Simulation summary

Formula; Space group; System; observed; Method; Remark; Result
MnSiAsSe; I4/m, tetragonal; -; -; r²SCAN; -; "Wulff-shape surface energy Σγ_hkl A_hkl/ΣA_hkl 0.34 J/m^2; percentage area of the main crystallographic form in the equilibrium habit 62 %; flatness of the crystal's equilibrium form 1; elongation of the equilibrium crystal shape 1.58; equilibrium crystal shape (ECS) sphericity Ψ 0.88; formation energy of a 5 nm nanoparticle -0.195 eV atom⁻¹"
Hf4Zr12C15; Im-3m; -; -; r²SCAN; -; "Wulff-shape surface energy Σγ_hkl A_hkl/ΣA_hkl 1.77 J/m^2; flatness of the crystal's equilibrium form 1; elongation of the equilibrium crystal shape 1; formation energy of a 5 nm nanoparticle -0.791 eV atom⁻¹"
TiS2; Pnma; -; -; r2SCAN+rVV10; -; "Wulff-shape surface energy Σγ_hkl A_hkl/ΣA_hkl 0.39 J/m^2; percentage area of the main crystallographic form in the equilibrium habit 58 %; flatness of the crystal's equilibrium form 2.65; elongation of the equilibrium crystal shape 1.24; equilibrium crystal shape (ECS) sphericity Ψ 0.73; formation energy of a 5 nm nanoparticle -1.432 eV atom⁻¹"
wurtzite ZnTe; -; -; ZnTe (F-43m): surface energy 0.56 J/m² ((110) face, fracture energy, fracture experiments); r2SCAN+rVV10; -; "Wulff-shape surface energy Σγ_hkl A_hkl/ΣA_hkl 0.47 J/m^2; flatness of the crystal's equilibrium form 1"
TlCsTe2; I4/mcm, tetragonal; -; -; r2SCAN+rVV10; -; "Wulff-shape surface energy Σγ_hkl A_hkl/ΣA_hkl 0.30 J/m^2; flatness of the crystal's equilibrium form 1; elongation of the equilibrium crystal shape 1.3; equilibrium crystal shape (ECS) sphericity Ψ 0.96; formation energy of a 5 nm nanoparticle -0.606 eV atom⁻¹"
Nb9Se2S2; C2/m; -; -; r²SCAN; -; "Wulff-shape surface energy Σγ_hkl A_hkl/ΣA_hkl 0.63 J/m^2; percentage area of the main crystallographic form in the equilibrium habit 65 %; flatness of the crystal's equilibrium form 4.05; elongation of the equilibrium crystal shape 1.17; equilibrium crystal shape (ECS) sphericity Ψ 0.64; formation energy of a 5 nm nanoparticle -0.498 eV atom⁻¹"
AlHg2Ti4N2; R3m, rhombohedral; -; -; r²SCAN; -; "Wulff-shape surface energy Σγ_hkl A_hkl/ΣA_hkl 1.18 J/m^2; percentage area of the main crystallographic form in the equilibrium habit 45 %; flatness of the crystal's equilibrium form 1.6; elongation of the equilibrium crystal shape 1; equilibrium crystal shape (ECS) sphericity Ψ 0.83; formation energy of a 5 nm nanoparticle -0.900 eV atom⁻¹"
Y2O2Te; I4/mmm, tetragonal; -; -; r²SCAN; -; "Wulff-shape surface energy Σγ_hkl A_hkl/ΣA_hkl 0.84 J/m^2; percentage area of the main crystallographic form in the equilibrium habit 40 %; flatness of the crystal's equilibrium form 1.44; elongation of the equilibrium crystal shape 1; equilibrium crystal shape (ECS) sphericity Ψ 0.92; formation energy of a 5 nm nanoparticle -3.123 eV atom⁻¹"
Cs3Na2Ti8O18; C2/m; -; -; r²SCAN; -; "Wulff-shape surface energy Σγ_hkl A_hkl/ΣA_hkl 0.35 J/m^2; percentage area of the main crystallographic form in the equilibrium habit 70 %; flatness of the crystal's equilibrium form 4; elongation of the equilibrium crystal shape 1.28; equilibrium crystal shape (ECS) sphericity Ψ 0.63; formation energy of a 5 nm nanoparticle -2.936 eV atom⁻¹"
Sr4UON4; I4/m; face: (0 0 1); -; r²SCAN; -; "Wulff-shape surface energy Σγ_hkl A_hkl/ΣA_hkl 0.77 J/m^2; percentage area of the main crystallographic form in the equilibrium habit 50 %; flatness of the crystal's equilibrium form 1.23; elongation of the equilibrium crystal shape 1; equilibrium crystal shape (ECS) sphericity Ψ 0.83; formation energy of a 5 nm nanoparticle -1.498 eV atom⁻¹"
Y7NaC4; P-6m2, hexagonal; -; -; r²SCAN; -; "Wulff-shape surface energy Σγ_hkl A_hkl/ΣA_hkl 0.67 J/m^2; percentage area of the main crystallographic form in the equilibrium habit 57 %; flatness of the crystal's equilibrium form 2.76; elongation of the equilibrium crystal shape 1; equilibrium crystal shape (ECS) sphericity Ψ 0.76; formation energy of a 5 nm nanoparticle -0.181 eV atom⁻¹"
NaZr2As3O12; R-3c, rhombohedral; -; -; r²SCAN; -; "Wulff-shape surface energy Σγ_hkl A_hkl/ΣA_hkl 0.79 J/m^2; percentage area of the main crystallographic form in the equilibrium habit 74 %; flatness of the crystal's equilibrium form 1.09; elongation of the equilibrium crystal shape 1; equilibrium crystal shape (ECS) sphericity Ψ 0.87; formation energy of a 5 nm nanoparticle -2.158 eV atom⁻¹"
Ta6Sr5O20; P-1, triclinic; -; -; r2SCAN+rVV10; -; "Wulff-shape surface energy Σγ_hkl A_hkl/ΣA_hkl 1.03 J/m^2; percentage area of the main crystallographic form in the equilibrium habit 45 %; flatness of the crystal's equilibrium form 2.11; elongation of the equilibrium crystal shape 1.02; equilibrium crystal shape (ECS) sphericity Ψ 0.83; formation energy of a 5 nm nanoparticle -3.221 eV atom⁻¹"
InPd2Ni2La5; P2/m, monoclinic; -; -; r²SCAN; with most of the surface rearranged; "Wulff-shape surface energy Σγ_hkl A_hkl/ΣA_hkl 0.85 J/m^2; percentage area of the main crystallographic form in the equilibrium habit 33 %; flatness of the crystal's equilibrium form 1.12; elongation of the equilibrium crystal shape 1.04; equilibrium crystal shape (ECS) sphericity Ψ 0.93; formation energy of a 5 nm nanoparticle -0.373 eV atom⁻¹"
ErTbBr3; Pbam, orthorhombic; -; -; r2SCAN+rVV10; -; "Wulff-shape surface energy Σγ_hkl A_hkl/ΣA_hkl 0.18 J/m^2; percentage area of the main crystallographic form in the equilibrium habit 73 %; flatness of the crystal's equilibrium form 1; elongation of the equilibrium crystal shape 5.4; formation energy of a 5 nm nanoparticle -1.657 eV atom⁻¹"
LaCs2Sb4O12Cl; R-3, rhombohedral; -; -; r2SCAN+rVV10; -; "Wulff-shape surface energy Σγ_hkl A_hkl/ΣA_hkl 0.59 J/m^2; percentage area of the main crystallographic form in the equilibrium habit 51 %; flatness of the crystal's equilibrium form 2.82; elongation of the equilibrium crystal shape 1; equilibrium crystal shape (ECS) sphericity Ψ 0.79; formation energy of a 5 nm nanoparticle -1.947 eV atom⁻¹"